Calculated properties

Formula  Space group  Case  Theory  Remark  Formation energy [eV]
Hf2GeSiO8  I-4, no. 82  neutral vacant Hf site (VHf) (site 2 of 2), 24-atom cell, from the pure elements  DFT-PBE  -  16.4
Mg3CaH8  Immm, no. 71  neutral vacant Mg site (VMg) (site 1 of 2), 24-atom cell, from the pure elements  DFT-PBE  doubtful: it includes the strain energy of another functional's geometry  5.0
TiZrHf2S8  P2/m, no. 10  neutral vacant S site (VS) (next to 2 Hf and 1 Ti), 24-atom cell, from the pure elements  PBE+D3(BJ)  -  3.7
ordered W0.5Mo0.5Se2  P-6m2, no. 187  neutral Mo antisite on the W site (MoW), 24-atom cell, from the pure elements  TPSS  doubtful: it includes the strain energy of another functional's geometry  -0.4
Ti5Ge3  P63/mcm, no. 193  neutral O in an interstitial position (O_i), 32-atom cell, Ge-rich  DFT-PBEsol  -  -5.7
Zn3Cd2PbSe6  Cm, no. 8  neutral vacant Cd site (VCd) (site 1 of 2), 36-atom cell, from the pure elements  DFT-PBE  -  2.7
InAgAu3  P3m1, no. 156  neutral vacant Au site (VAu) (next to 3 Ag, 6 Au and 2 In), 30-atom cell, from the pure elements  DFT-PBE  -  0.3
Sc4YN5  I4/m, no. 87  neutral vacant Y site (VY), 40-atom cell, from the pure elements  DFT-PBEsol  -  8.8
ordered Ge0.875Si0.125  R3, no. 146  neutral vacant Ge site (VGe) (site 2 of 3), 32-atom cell, Ge-rich  DFT-PBEsol  -  0.9
NbWSe3Te  P3m1  neutral Se vacancy (site 2 of 3), 24-atom cell, from the pure elements  PET-OMat-S (machine-learned potential)  doubtful: it includes the strain energy of another functional's geometry  2.5
Ti3WSi4  Pmm2, no. 25  neutral Si antisite on the Ti site (SiTi) (site 3 of 3), under -0.5% of biaxial strain in the (001) plane ({10-10} on the underlying hexagonal axes), 32-atom cell, from the pure elements  DFT-PBE  -  2.1
ordered In0.75Ga0.25As  P-43m, no. 215  neutral As antisite on the Ga site (AsGa), 32-atom cell, from the pure elements  DFT-PBE  -  1.7
HfS2  -  neutral Hf vacancy in a sheet, 36-atom cell, S-rich  DFT-PBE  doubtful: it includes the strain energy of another functional's geometry  4.3
TiOsP  P31m  neutral Os vacancy, 27-atom cell, from the pure elements  SCAN  doubtful: it includes the strain energy of another functional's geometry  0.6
Hf3TiS8  P2/m  neutral S vacancy (site 2 of 3), 24-atom cell, from the pure elements  vdW-DF2  doubtful: it includes the strain energy of another functional's geometry  2.9
Y2Sc3AlN6  P3m1  neutral Y-on-Sc antisite (site 3 of 3), 36-atom cell, from the pure elements  SevenNet-0 (machine-learned potential)  -  0.5
Hf3GeO8  P-43m, no. 215  neutral H in an interstitial position (H_i), 24-atom cell, from the pure elements  SevenNet-l3i5 (machine-learned potential)  -  1.8
Cd5ZnSe3Te3  Cm  neutral Cd vacancy (site 1 of 5), 36-atom cell, from the pure elements  DFT (LDA)  -  2.5
ZrO2  Pca21, no. 29  neutral H in an interstitial position (H_i), 24-atom cell, O-rich  DFT-r2SCAN  doubtful: it includes the strain energy of another functional's geometry  2.6
CdHgSeTe  R3m, no. 160  neutral Se antisite on the Te site (SeTe), 28-atom cell, from the pure elements  DFT-PBE  -  -0.2
anti-NiAs-type NbN  -  neutral vacant Nb site (VNb), 36-atom cell, N-rich  DFT-PBE  -  -0.3
HgCd5S3Te3  Pm, no. 6  neutral vacant Te site (VTe) (site 2 of 3), 24-atom cell, from the pure elements  rSCAN  doubtful: it includes the strain energy of another functional's geometry  2.8
AlGaIn2N4  I-4, no. 82  neutral interstitial N (N_i), 32-atom cell, from the pure elements  PET-OMat-S (machine-learned potential)  -  3.7
ZnHgBa2O4  P4/mmm, no. 123  neutral vacant Hg site (VHg), under +2% of biaxial strain in the (001) plane (on the ordered crystal's own axes), 32-atom cell, from the pure elements  MACE-MPA-0 (machine-learned potential)  -  1.4